First-principles data

Crystal & Space group & Theory & C33 [GPa] & C44 [GPa] & ν_VRH & Speed of sound (longitudinal, polycrystalline) [km/s] & Transverse wave speed cT in a polycrystalline solid [km/s] & Elastic-constant Debye temperature TD [K] \\
\hline
Ba2Mg3Al & R-3m & HSE06 & 47.32 & 16.93 & 0.241 & 3.824 & 2.234 & 232.9 \\